Relaxed structures from a DFT study of the recoil ejection of HCl from the surface of initially bare amorphous HfO2, then modified (added HCl: 10.0 per nm²)

They can include metastable forms, forms that only their symmetry keeps from distorting, and reference structures, such as a clean host or a free molecule. Many lattices were held, and may come from another functional. Learned potentials proposed many of the starting structures, and made any amorphous part.

A slab (12 Cl, 18 H, 28 Hf and 59 O atoms), relaxed in r2SCAN with the first 49 atoms held:
117
Lattice="11.0452 0 0 -0.3012 10.8186 0 0 0 28.7" pbc="T T F"
H 3.936 6.808 2
O 4.147 7.473 2.655
H 0.503 1.544 3.021
H 2.618 3.776 3.006
O 1.034 0.885 3.479
O 1.971 3.436 3.627
H 6.892 8.544 3.691
O 1.544 9.102 3.869
O 9.528 8.735 4.065
Hf 3.057 7.979 4.209
H 4.377 10.627 4.22
O 2.018 6.307 4.3
O 4.565 9.685 4.311
O 6.901 8.257 4.61
Hf -0.088 9.996 4.559
O 10.165 4.413 4.75
Hf 2.333 1.742 4.914
O 4.261 1.958 4.916
Hf 1.026 4.792 4.981
H 6.879 6.044 4.958
O 9.872 0.572 5.287
O 6.962 5.309 5.578
O 7.571 2.533 5.751
Hf 8.725 8.243 5.782
O 1.72 0.124 5.932
Hf 5.617 9.168 6.042
O 1.548 3.061 6.13
Hf 8.717 4.309 6.109
O 3.958 7.954 6.117
Hf 5.618 2.347 6.356
O 9.403 6.454 6.389
O 10.53 9.066 6.431
O 5.564 0.263 6.567
Hf 8.797 1.012 6.78
O 7.66 9.826 6.836
O 0.983 5.385 6.872
O 5.046 4.194 6.951
O 6.887 7.56 6.973
O 9.74 2.813 7.215
Hf 6.206 5.764 7.69
O 1.466 8.172 7.661
Hf 0.733 10.249 7.7
Hf -0.152 6.857 7.828
Hf 0.517 3.438 7.92
O 7.726 4.499 7.956
O 4.279 2.079 8.061
O 6.846 1.814 8.203
Hf 3.387 7.977 8.179
O 5.192 9.052 8.168
O 9.977 0.17 8.241
O 0.987 1.479 8.302
O 4.206 6.145 8.37
O 2.786 10.175 8.559
Hf 5.139 0.303 8.654
O 10.359 5.084 8.676
O 9.428 8.055 8.77
Hf 7.365 8.805 8.778
Hf 4.078 3.959 8.911
O 2.116 3.968 9.144
O 6.77 6.963 9.448
Hf 7.496 3.031 9.564
O 6.561 10.505 9.582
O 5.936 4.51 9.724
O 0.396 9.873 9.718
Hf 10.797 1.087 9.925
O -0.024 3.129 10.128
O 0.336 6.918 10.149
O 8.859 1.646 10.207
O 2.867 8.098 10.208
O 4.345 0.27 10.553
Hf 10.325 5.09 10.647
O 8.209 9.201 10.649
O 3.898 2.838 10.694
Hf 10.106 8.591 10.692
Hf 2.287 10.13 10.655
O 8.405 4.434 10.753
O 1.646 1.162 10.908
O 6.516 1.977 11.03
O 3.425 5.37 11.027
Hf 6.996 5.825 11.036
Hf 1.933 3.198 11.131
Hf 7.873 0.233 11.315
O 9.042 6.749 11.322
Hf 2.022 6.764 11.511
O 9.859 10.663 11.585
O 0.987 4.972 11.668
H 4.131 5.138 11.664
O 0.992 8.719 11.914
Hf 4.856 1.593 12.028
H 9.045 6.922 12.295
O 5.86 10.715 12.406
H 10.403 0.143 12.477
H 4.554 7.608 12.623
Cl 6.465 7.673 12.556
O 0.33 2.49 12.764
Cl 5.848 4.552 12.797
O 3.588 7.488 12.831
H 0.871 8.92 12.857
Cl 2.921 10.579 13.149
H 10.769 3.146 13.176
H 5.809 10.222 13.24
Cl 3.08 3.018 13.436
H 0.815 2.084 13.499
Cl 8.558 1.143 13.62
Cl 9.517 4.869 13.569
Cl 9.625 8.411 13.635
H 3.465 7.638 13.781
H 6.663 1.609 14.132
O 5.686 1.802 14.091
Cl 1.353 6.568 14.122
H 5.51 2.603 14.604
Hf 10.158 6.562 15.421
Cl 5.436 9.258 15.476
H 6.419 8.418 15.574
Cl 7.888 6.647 16.07
Cl 10.867 4.764 16.716
Cl -0.076 8.27 16.782
